First-principles data

## initially bare bixbyite In2O3(111), after replacing 10.1 O per nm² by S, reaction O(surface) + H2S(g) → S(surface) + H2O(g), 1.78 nm² supercell
r2SCAN+rVV10 results
remark: not checked against measurements; a rebuilt layer, which a real surface needn't reach
ΔEr averaged over coverage from 0 to this value: -0.58 eV
average reaction energy from 6.8 per nm² to this coverage: -0.11 eV

## SiH3F* ⟶ SiH3* + F* dissociation on the mixed Ru/Si-terminated (110) facet of RuSi (CsCl type)
rev-vdW-DF2 results
remark: it probably has a faster way to split
dTS(F-Si), breaking bond: 2.30 angstrom
abs(ν_imag) at the TS, rigid slab: 164 1/cm
net Bader charge on the adsorbate in the activated complex: -0.34 e
E_ZPE(TS) − E_ZPE(IS): -0.05 eV

## α-cristobalite SiO2(101) terminated by 4.9 non-geminal single silanol groups per nm², reaction O-HfCl3* + NH3 → O-HfCl2(NH2)* + HCl (co-reactant's ligand exchange; following O-H* + HfCl4 → O-HfCl3* + HCl; the grafted Hf is bonded to one O and one OH of the surface), 1.63 nm² supercell
HSE06-D3(BJ)//r2SCAN+rVV10 results
remark: not checked against measurements
adsorption energy before reaction (negative if bound): -1.22 eV
energy change on going from the separated reactants to the separated products: 0.88 eV
reaction energy from separated reactants to separated products, best site found: 0.83 eV
pre-desorption reaction energy, from separated reactants to adsorbed products: 0.52 eV
energy required to desorb the gaseous product: 0.36 eV

## polar orthorhombic (Pca21) HfO2 with Ta on 6.25% of the cation sites and N on 3.12% of the anion sites, stress-free, one quasi-random Hf30Ta2O62N2 cell, single domain, axis 1 the long one and 3 along the polarization as counted from fluorite
r2SCAN results
remark: not checked against measurements
piezoelectric strain coefficient d33: -1.2 pm/V
piezoelectric strain coefficient d31: -4.6 pm/V
piezoelectric strain coefficient d32: -1.9 pm/V
piezoelectric strain coefficient d15: -4.1 pm/V
piezoelectric strain coefficient d24: 7.1 pm/V
d33,f piezo coefficient of a clamped thin film (c-axis direction): -3.03 pm/V